Crystal  Space group  System  Theory  Average volume per atom [Å³/atom]
Hf3ZrS8  R-3m  +3.6% uniaxial strain along [1-100]  r²SCAN+D3(BJ)  23.3
rhombohedral V6Ru7  #166  +0.75% uniaxial strain along [0001]  DFT (PBEsol)  13.2
tetragonal Y3ZrRh4  #123  -2% biaxial strain in the (001) plane  DFT (PBEsol)  18.5
Li6PO5I  F-43m  +2% biaxial strain in the (001) plane  r2SCAN meta-GGA  11.7